First-principles data

r²SCANh+SOC gives BaSrLuBiO6 in F-43m, no. 216 (remark: doubtful: the cell and its end members may not have kept one structure) an alloy formation enthalpy from the Fm-3m parent compounds Ba2LuBiO6 and Sr2LuBiO6 of 2.785 meV atom⁻¹.